Calculated properties

compound & space group & case & theory & remark & result & experiment \\
\hline
HfTiSe2Te2 & P3m1 & -1% biaxial strain in the (0001) plane & rev-vdW-DF2 & - & density of states within about 0.2 eV of the Fermi energy 0.301 states/eV per atom; E$_{strain}$ 1.695 meV per atom; avg. in-plane stress (+ = tension) -1.047 GPa & - \\
cubic perovskite BiAlO3 & Pm-3m & - & GGA-PBE & - & cell volume per atom 10.9 A^3/atom & - \\
SnBeS$_{2}$ & P$\bar{6}$m2 & - & rVV10 & - & cell volume per atom 24.7 A^3/atom & - \\
LiBiHf$_{2}$O$_{6}$ & R3 & - & MACE-MPA-0 (machine-learned potential) & - & elastic modulus C$_{11}$ 154.0 GPa; elastic modulus C$_{12}$ 75.77 GPa; elastic modulus C$_{13}$ 44.32 GPa; elastic modulus C$_{33}$ 151.3 GPa; elastic modulus C$_{44}$ 10.64 GPa & - \\
Sn4S2SeTe & C2/m & on the lattice of Pb4S2SeTe & r²SCAN & - & mean distance to the closest neighbouring atom 2.920 angstrom; ⟨d⟩ from the Sn site to its 6 NNs 3.085 angstrom & - \\
W$_{3}$Mo$_{5}$N$_{8}$ & Cm & -1% equibiaxial strain in (001) & GGA-PBE & - & density of states within about 0.4 eV of the Fermi energy 0.399 states/eV per atom & - \\
Ca$_{3}$Mn$_{2}$O$_{7}$ & Cmc2$_{1}$ & under uniaxial strain of +3% in the [001] direction, other dimensions fixed & GGA-PBEsol & - & highest spin moment of any atom 2.658 μB; E$_{strain}$ 6.275 meV per atom; uniaxial stress (tension positive) 6.449 GPa & - \\
Ca$_{2}$TiVO$_{6}$ & P$\bar{1}$ & - & PBE+U & - & a 5.439 angstrom; cell length b 5.450 angstrom; c lattice constant 9.405 angstrom & - \\
Cd$_{3}$Hg$_{3}$S$_{4}$Se$_{2}$ & P3m1 & - & PET-OMAD-S (machine-learned potential) & without LO-TO splitting & ω$_{max}$(Γ) 283 cm-1 & - \\
3C-SiC & F-43m & - & GGA-PBEsol & - & relative energy E$_{rel}$ (reference: R3m structure) 0.32 meV per atom & - \\
GeInSbTe4 & - & sheet, on the lattice of GeBiSbTe4 & GGA-PBE & doubtful & workfunction 4.37 eV & - \\
Al$_{3}$As$_{2}$Sb & Cm & - & GGA-PBEsol & - & harmonic mean of the directional hole effective masses 0.216 m_0 & - \\
rhombohedral TiCoRu₃Si₁₀ (titanium cobalt ruthenium silicide) & R3m & - & PET-OMat-S (machine-learned potential) & - & shear modulus (VRH average) 47.70 GPa; isotropic Young's modulus in the Voigt–Reuss–Hill (VRH) scheme 129.2 GPa; elastic modulus C$_{11}$ 185.6 GPa; elastic modulus C$_{12}$ 134.3 GPa; elastic modulus C$_{13}$ 105.5 GPa; elastic modulus C$_{33}$ 278.6 GPa & - \\
HfZrRe$_{2}$Si$_{2}$ & P$\bar{6}$2m & - & SevenNet-0 (machine-learned potential) & - & wavenumber of the lowest-lying optical phonon at the Brillouin zone centre (negative if imaginary) 58.02 cm-1 & - \\
MoWO$_{6}$ & P4mm & - & WC & doubtful: the gap is so narrow that the bands may be crossed or inverted & calculated band gap 0.02 eV & - \\
LiBiO$_{3}$ & R$\bar{3}$c & - & HSE06+D3(BJ) & - & calculated E$_{g}$^dir 1.780 eV & LiBiO3 (Pccn): optical gap 1.8 eV (diffuse reflectance) \\